Calculated properties

At the r2SCAN level, Hg2Cd3Se4Te [Imm2] (+1% biaxial strain in the (100) plane) shows a lattice constant a of 4.383 Å, a lattice constant b of 4.472 Å, a lattice constant c of 31.31 Å, a density of 6.395 g/cm³, a mean distance to the nearest neighbour of 2.698 Å and a shortest distance from Cd to its first shell of neighbours of 2.676 Å. According to r2SCAN, ordered In0.8Al0.2P0.2As0.8 [Cm] ((001) biaxial strain, ε = +1%) has a lattice constant a of 14.16 Å, a lattice constant b of 4.261 Å, a lattice constant c of 10.35 Å, a density of 5.035 g/cm³, a mean distance to the nearest neighbour of 2.557 Å and a shortest distance from P to its first shell of neighbours of 2.460 Å. According to r2SCAN, Ga3AlNAs3 [R3m] has a lattice constant a of 3.832 Å, a lattice constant c of 37.56 Å, a density of 4.954 g/cm³ and a mean distance to the nearest neighbour of 2.266 Å. According to PBEsol, BaNiSn2 [Cmcm] has a lattice constant a of 4.736 Å, a lattice constant b of 18.46 Å, a lattice constant c of 4.631 Å, a density of 7.113 g/cm³ and a mean distance to the nearest neighbour of 2.788 Å. At the PBEsol level, CsMnC3N3 [Fm-3m] (ε_[111] = -1.5%, uniaxial) shows a lattice constant a of 9.958 Å, a density of 3.578 g/cm³, a mean distance to the nearest neighbour of 1.566 Å, a shortest distance from N to its first shell of neighbours of 1.186 Å, a longest distance from N to its first shell of neighbours of 1.186 Å and a mean transverse strain of 0.676 %. According to r2SCAN, V2Cu [P-3m1] has a lattice constant a of 4.179 Å, a lattice constant c of 5.076 Å, a density of 7.157 g/cm³ and a mean distance to the nearest neighbour of 2.537 Å. At the r2SCAN level, Sc2IrCu [Fm-3m] shows a lattice constant a of 6.443 Å, a density of 8.584 g/cm³ and a mean distance to the nearest neighbour of 2.790 Å. According to PBEsol, KRuBi2O6 [R3] ((0001) biaxial strain, ε = -1.2%) has a lattice constant a of 5.697 Å, a lattice constant c of 15.88 Å, a density of 7.300 g/cm³, a mean distance to the nearest neighbour of 2.076 Å, a shortest distance from Bi to its first shell of neighbours of 2.207 Å and a longest distance from Bi to its first shell of neighbours of 2.466 Å. According to r2SCAN, AgNi2VS4 [P-42m] has a lattice constant a of 5.333 Å, a lattice constant c of 5.802 Å, a density of 4.070 g/cm³ and a mean distance to the nearest neighbour of 2.253 Å. At the r2SCAN level, VPdAu [Pmmm] (ε_[001] = -2%, uniaxial) shows a lattice constant a of 2.808 Å, a lattice constant b of 3.886 Å, a lattice constant c of 8.179 Å, a density of 13.19 g/cm³, a mean distance to the nearest neighbour of 2.707 Å and a shortest distance from Pd to its first shell of neighbours of 2.654 Å. At the r2SCAN level, B7Bi3As2Sb2 [R3m] shows a lattice constant a of 3.699 Å, a lattice constant c of 63.46 Å, a density of 7.260 g/cm³ and a mean distance to the nearest neighbour of 2.209 Å. At the r2SCAN level, BaLi4Sb2 [R-3m] shows a lattice constant a of 4.774 Å, a lattice constant c of 26.41 Å, a density of 3.904 g/cm³, a mean distance to the nearest neighbour of 2.910 Å, a shortest distance from Li to its first shell of neighbours of 2.773 Å and a longest distance from Li to its first shell of neighbours of 3.172 Å. At the HSE06+D3 level, C8H26Al2N4 [P-1] ((001) biaxial strain, ε = -1%) shows a lattice constant a of 6.013 Å, a lattice constant b of 6.765 Å, a lattice constant c of 8.576 Å, a density of 1.185 g/cm³, a mean distance to the nearest neighbour of 1.179 Å and a shortest distance from C to its first shell of neighbours of 1.090 Å. According to HSE06, Na2BePbP2 [P3m1] ((0001) biaxial strain, ε = -3%) has a lattice constant a of 3.689 Å, a lattice constant c of 10.60 Å, a density of 4.310 g/cm³, a mean distance to the nearest neighbour of 2.555 Å, a shortest distance from Pb to its first shell of neighbours of 2.586 Å and a longest distance from Pb to its first shell of neighbours of 2.586 Å. According to r2SCAN+D3(BJ), ordered Ti0.75Zr0.25S0.75Se1.25 [Cm] (at p = 8 GPa) has a lattice constant a of 22.81 Å, a lattice constant b of 3.445 Å, a lattice constant c of 5.959 Å, a density of 5.330 g/cm³, a mean distance to the nearest neighbour of 2.451 Å and a shortest distance from S to its first shell of neighbours of 2.384 Å. At the r2SCAN level, Sc3Au2Ga4 [C2/m] shows a lattice constant a of 10.12 Å, a lattice constant b of 4.374 Å, a lattice constant c of 8.159 Å, a density of 8.202 g/cm³, a mean distance to the nearest neighbour of 2.654 Å and a β of the conventional cell of 115.1 °.